DFT results

rocksalt SnTe (Fm-3m, #225) was studied in r2SCAN+rVV10, where its ΔE_f equals -0.28 eV/atom. As measured, it has a formation enthalpy of -60.7 kJ/mol (298 K).
Within DFT-r2SCAN, NbSiB (Cmcm, #63) is found to have a ΔE_f of -0.61 eV/atom.
Within DFT-r2SCAN, Sc4TiTaMo4C10 (P-3m1, #164) is found to have a ΔE_f of -0.55 eV/atom.
VNiGa (F-43m, #216) was studied in DFT-r2SCAN, where its ΔE_f equals -0.25 eV/atom.
TaMoN (P4/nmm) was studied in DFT-r2SCAN, where its ΔE_f equals -0.88 eV/atom.
Sc2TiO5 (Cmcm) was studied in DFT-r2SCAN, where its ΔE_f equals -3.66 eV/atom.
Within DFT-r2SCAN, Hf2TiO6 (I41/a, #88) is found to have a ΔE_f of -3.61 eV/atom.
Sc3ZnN (Pm-3m, #221) was studied in DFT-PBEsol, where its ΔE_f equals -1.04 eV/atom.